DFT results

## cubic gallium phosphide, sulfur on the phosphorus site next to sulfur on the phosphorus site (S_P–S_P), charge +1, spin 1/2, about C2v symmetry, nucleus: P with 4 Ga at 2.35 to 2.36 Å, 9.75 Å from the atom with the most spin, mean of 2 alike
PBEsol on HSE06 geometries results
remark: this charge is never the stable one
site spin magnetisation (Voronoi-cell integration): 0.008 electrons

## wurtzite AlN [P63mc], Si on Al's site next to Ti on Al's site, charge 0, spin 1, about C1 symmetry, nucleus: Ti with 4 N at 2.06 to 2.18 Å, part of the defect and with the most spin
r²SCAN on HSE06 geometries results
site spin magnetisation (Voronoi-cell integration): 1.549 electrons

## alpha-alumina [R-3c, rhombohedral], rhodium interstitial defect (Rh_i), charge 0, spin 1/2, about C1 symmetry, nucleus: Rh with 5 O at 2.03 to 2.41 Å and 1 Al at 2.16 Å, part of the defect and with the most spin
PBEsol on HSE06 geometries results
site spin magnetisation (Voronoi-cell integration): 0.739 electrons

## ordered Hf0.5Zr0.5O2 [Pc, monoclinic], gallium on the hafnium site next to an oxygen vacancy (Ga_Hf–V_O), polar orthorhombic phase, Hf and Zr in alternate (001) planes, charge 0, spin 1/2, on the O site with 2 Hf and 1 Zr at a mean 2.11 Å, about C1 symmetry, nucleus: Hf with 6 O at 2.00 to 2.23 Å, 3.97 Å from the atom with the most spin
DD-PBE0 on HSE06 geometries results
remark: this charge is never the stable one
site spin magnetisation (Voronoi-cell integration): 0.052 electrons

## monoclinic HfO2 [P21/c], C on O's site next to Ta on Hf's site, charge -2, spin 1/2, on the O site with 4 Hf at a mean 2.20 Å, about C1 symmetry, nucleus: Hf with 7 O at 2.05 to 2.26 Å, 3.43 Å from the atom with the most spin
r²SCAN on HSE06 geometries results
site spin magnetisation (Voronoi-cell integration): 0.014 electrons

## wurtzite gallium nitride, cadmium on the gallium site next to zinc on the gallium site (Cd_Ga–Zn_Ga), charge 0, spin 1, about C1 symmetry, nucleus: Cd with 4 N at 2.12 to 2.23 Å, part of the defect, 2.17 Å from the atom with the most spin
HSE06 results
site spin magnetisation (Voronoi-cell integration): 0.072 electrons
N_s↑ − N_s↓ in the atom's PAW sphere: -0.029 electrons
p-orbital spin population in the atom's PAW sphere: 0.047 electrons
d contribution to the site's PAW-sphere spin magnetisation: 0.072 electrons
f-electron spin density integrated over the atomic PAW sphere: 0.006 electrons

## C-type yttrium oxide, calcium on the yttrium site next to fluorine on the oxygen site (Ca_Y–F_O), charge -1, spin 1/2, on the Y site with 6 O at a mean 2.28 Å, about C1 symmetry, nucleus: O with 4 Y at 2.21 to 2.28 Å, 2.25 Å from the atom with the most spin
r²SCAN on HSE06 geometries results
site spin magnetisation (Voronoi-cell integration): 0.066 electrons

## ZrSiO4 [I41/amd], F on O's site next to interstitial H, charge +1, spin 1/2, about C1 symmetry, nucleus: Si with 4 O at 1.60 to 1.73 Å, 3.11 Å from the atom with the most spin
HSE06 results
remark: this charge is never the stable one
site spin magnetisation (Voronoi-cell integration): 0.001 electrons

## 4H-SiC [P63mc], Sc on Si's site next to vanadium (V, which isn't a vacancy) on Si's site, 4H polytype, charge +1, spin 1/2, on the quasi-cubic site of Si and the quasi-cubic site of Si, about C1 symmetry, nucleus: Si with 4 C at 1.86 to 1.88 Å, 1.86 Å from the atom with the most spin
DD-PBE0 on HSE06 geometries results
site spin magnetisation (Voronoi-cell integration): 0.003 electrons

## beta-silicon nitride [P6_3/m, hexagonal], vanadium on the silicon site, charge -1, spin 1, about Cs symmetry, nucleus: V with 4 N at 1.88 to 1.94 Å, part of the defect and with the most spin
PBEsol on HSE06 geometries results
site spin magnetisation (Voronoi-cell integration): 1.709 electrons

## low quartz (silica), phosphorus on the silicon site next to tin on the silicon site (P_Si–Sn_Si), charge 0, spin 1/2, about C1 symmetry, nucleus: Si with 4 O at 1.59 to 1.63 Å, 3.34 Å from the atom with the most spin
HSE06 results
site spin magnetisation (Voronoi-cell integration): 0.004 electrons
N_s↑ − N_s↓ in the atom's PAW sphere: 0.002 electrons
p-orbital spin population in the atom's PAW sphere: 0.002 electrons
d contribution to the site's PAW-sphere spin magnetisation: 0.001 electrons

## monoclinic gallium oxide, tin on the gallium site next to an oxygen interstitial (Sn_Ga–O_i), charge 0, spin 1/2, on the Ga site with 6 O at a mean 2.00 Å, about C1 symmetry, nucleus: Sn with 7 O at 2.04 to 2.20 Å, part of the defect, 2.2 Å from the atom with the most spin
PBEsol on HSE06 geometries results
remark: this charge is never the stable one
site spin magnetisation (Voronoi-cell integration): -0.005 electrons